| formula | system | theory | remark | Bader charge on core-ionised Cu, counting the hole's positive charge [e] |
|---|---|---|---|---|
| clean (111) surface of copper | surface Cu atom (bonded to 9 Cu, and to Mo of the adsorbate; 0.2 Å below the adsorbate-free surface's top heavy atom) beside intact adsorbed MoCl5, adsorption density 1.14 nm⁻² | r²SCAN on r²SCAN+rVV10 geometries | may include a change of magnetic state | 0.39 |